DFT results

- fluorite-type LuH2 in Fm-3m, +3% shear deformation between [001] and [110]: optB88-vdW mean density of states in a window of roughly ±0.2 eV centred on E_F 0.198 states/eV per atom, Fermi velocity averaged over the Fermi surface 7.038 10⁵ m/s, ΔE vs. the undeformed cell 2.306 meV/atom, τ 2.375 GPa
- Cr2MoCo in Fm-3m: PBEsol+SOC (remark: doubtful) net magnetic moment μ 0.74 μB per atom
- Pd5SnGe in P4/mmm: r2SCAN meta-GGA mean density of states in a window of roughly ±0.2 eV centred on E_F 0.169 states/eV per atom
- ZrAgGe2 in P4/nmm: SevenNet-l3i5 (machine-learned potential) bulk elastic modulus 112 GPa
- SnCd2Zn2Te5 in R3m: evGW0@r2SCAN calculated smallest direct gap 1.553 eV
- YInSc2Al2N6 in Cm: DFT (PBEsol) cell volume per atom 11.0 A^3/atom
- Ba2AgAuAsP in Cm: PET-OMat-S (machine-learned potential) cell volume per atom 27.5 A^3/atom
- Au2In5Sn3 in P1: PET-OMat-S (machine-learned potential) cell volume per atom 26.0 A^3/atom